V2MnSn5Si in C2, +3.6% biaxial strain in the (001) plane, other dimensions held | r2SCAN | magnetic moment: 0.77 Bohr magnetons per atom
MnPt2Sn in Fm-3m | r2SCAN | magnetic moment: 1.09 Bohr magnetons per atom
NiMnSb2O8 in Cmmm, orthorhombic | LDA | magnetic moment: 0.41 Bohr magnetons per atom
CrPSiO in Pmc21, spins 90° spiral | AM05 | magnetic moment: 0.00 Bohr magnetons per atom
ZrTiV2Pd12 in I4/mmm, tetragonal | r2SCAN | magnetic moment: 0.19 Bohr magnetons per atom
MnPtSe3S in Pm, monoclinic, ↑↑ spin arrangement | rev-vdW-DF2 | magnetic moment: 0.45 Bohr magnetons per atom
Ca2MnSbO6 in C2/m, monoclinic, under +1.2% shear between [001] and [010] | PBEsol (remark: not the ground state) | magnetic moment: 0.40 Bohr magnetons per atom
Sr2HfFeO6 in Fm-3m, cubic | WC | magnetic moment: 0.20 Bohr magnetons per atom
Sr3CuMoO6 in C2/c | PBEsol | magnetic moment: 0.09 Bohr magnetons per atom
RhCo3P in Pm-3m | PBEsol | magnetic moment: 0.98 Bohr magnetons per atom
BeMnO2 in I-42d, on the lattice of BeCdO2 | TM | magnetic moment: 1.25 Bohr magnetons per atom
Co2PdSiO4 in Fmm2, -3% biaxial strain in the (001) plane | PBEsol | magnetic moment: 0.74 Bohr magnetons per atom
CrAu3 in Pm-3m, cubic, two-up, one-down spin sequence | r2SCAN | magnetic moment: 0.37 Bohr magnetons per atom
Be5Fe in F-43m, cubic, -3% [001] uniaxial strain | TM | magnetic moment: 0.25 Bohr magnetons per atom
TiCoPtAl in F-43m, cubic | SCAN | magnetic moment: 0.50 Bohr magnetons per atom
TlMnF3 in Pm-3m, +1% uniaxial strain along [001] | mBJ | magnetic moment: 0.00 Bohr magnetons per atom
Fe2Ni in P-3m1, trigonal | r2SCAN | magnetic moment: 2.07 Bohr magnetons per atom
Ni2In-type MnFeGe in P6_3/mmc, hexagonal | r2SCAN | magnetic moment: 1.96 Bohr magnetons per atom
MgMnRu2 in R-3m | HSE12s | magnetic moment: 0.72 Bohr magnetons per atom
NiAgB2Br8 in P-3m1, trigonal | vdW-DF-C09 | magnetic moment: 0.08 Bohr magnetons per atom
beta-manganese monoboride | TM | magnetic moment: 0.92 Bohr magnetons per atom [measured: saturation moment per atom = 0.96 μB (0 K)]
TaNbFe4 in P-3m1 | r2SCAN | magnetic moment: 1.45 Bohr magnetons per atom
CrIr3 in Pm-3m | HSE06 (remark: doubtful) | magnetic moment: 0.34 Bohr magnetons per atom
CaCoNiPb2 in P4_2/mmc, tetragonal | vdW-DF-C09 | magnetic moment: 0.22 Bohr magnetons per atom